Simulation summary

monoclinic IrPtRh2 in #10 by HSE06 → mean atomic volume 14 Å³/atom
monoclinic MgZn2CdTe4 in #6 by GGA-PBEsol → mean atomic volume 31 Å³/atom
tetragonal MgLa2TlN in #123 by HSE06 → mean atomic volume 24 Å³/atom
tetragonal TlInCd2F4Cl2 in #107, at 4 GPa by HSE06 → mean atomic volume 20 Å³/atom